DFT results

## ZrOF2 → ZrOF + F (gas phase)
ωB97M-V//ωB97X-D3(BJ) results
remark: not checked against measurements
bond strength (BDE, 0 K): 6.57 eV

## SiFBr2 → SiBr2 + F (gas phase)
ωB97M-V//ωB97X-D3(BJ) results
remark: not checked against measurements
bond strength (BDE, 0 K): 4.50 eV

## gas-phase dissociation Fe(dmbd)(CO)2 → Fe(CO)2 + dmbd, dmbd: 2,3-dimethylbutadiene
r²SCAN-D4//ωB97X-D3(BJ) results
remark: not checked against measurements; a ground state's spin is unsure
bond strength (BDE, 0 K): 2.67 eV

## the gas-phase dissociation GeH3Cl → GeH3 + Cl
PBE0-D3(BJ)//ωB97X-D3(BJ) results
remark: not checked against measurements
bond strength (BDE, 0 K): 4.07 eV

## gas-phase dissociation W(NtBu)2(NMe2)2 → W(NtBu)2(NMe2) + NMe2
PBE0-D3(BJ)//ωB97X-D3(BJ) results
remark: not checked against measurements
bond strength (BDE, 0 K): 3.62 eV

## the gas-phase dissociation SeH(OtBu) → Se(OtBu) + H
PBE0-D3(BJ)//ωB97X-D3(BJ) results
remark: not checked against measurements
bond strength (BDE, 0 K): 2.84 eV

## gas-phase dissociation Rh(EtCp)(CO) → Rh(EtCp) + CO
B2GP-PLYP-D3(BJ)//ωB97X-D3(BJ) results
remark: not checked against measurements; a ground state's spin is unsure
bond strength (BDE, 0 K): 2.42 eV

## gas-phase dissociation Sc(OMe) → Sc + OCH3
PBE0-D3(BJ)//ωB97X-D3(BJ) results
remark: not checked against measurements
bond strength (BDE, 0 K): 4.37 eV

## the gas-phase dissociation Mo(O2CH)3 → Mo(O2CH)2 + O2CH
r²SCAN-D4//ωB97X-D3(BJ) results
remark: not checked against measurements
bond strength (BDE, 0 K): 3.99 eV

## gas-phase dissociation Ir(Me-amd)(CO)2 → Ir(CO)2 + Me-amd, Me-amd: N,N'-dimethylacetamidinato
r²SCAN-D4//ωB97X-D3(BJ) results
remark: not checked against measurements
bond strength (BDE, 0 K): 4.35 eV

## gas-phase dissociation MoCpMe → MoCp + CH3
r²SCAN-D4//ωB97X-D3(BJ) results
remark: not checked against measurements
bond strength (BDE, 0 K): 2.82 eV

## the gas-phase dissociation Zr(NCO)(OMe)3 → Zr(OMe)3 + NCO
ωB97M-V//ωB97X-D3(BJ) results
remark: not checked against measurements
bond strength (BDE, 0 K): 5.23 eV